DFT results

crystal & space group & method & remark & electron band mass [m_e] \\
\hline
GaAl$_2$P$_2$Sb & Cm, No. 8 & HSE & doubtful & 0.34 \\